According to r2SCAN meta-GGA, a MgAg2SiSSe3(010) slab [Cm] (d_slab = 4.1 Å) has a calculated electronic band gap of 2.49 eV.

According to rVV10, a 2D form of Ti2ZrMoTe8 [P2/m] (layer count 2) (remark: not the ground state) has a calculated electronic band gap of 0.00 eV.

According to HSE06 hybrid DFT, a Sc2GeSe(10-10) slab [R-3m] (d_slab = 4.4 Å) has a calculated electronic band gap of 0.00 eV.

According to vdW-DF2, an Ag2Cu5(10-11) slab [R-3m] (d_slab = 11.5 Å) has a calculated electronic band gap of 0.00 eV.